Mg₂Ge₃O₈ (#12)
functional: Meep, on r²SCAN+rVV10 with the gap of HSE06
efficiency of a flat lens's zone at 633 nm: 16.2 %

Sr₄Cu₂O₇ (#65)
functional: Meep, on r²SCAN+rVV10 with the gap of HSE06
efficiency of a flat lens's zone at 633 nm: 34 %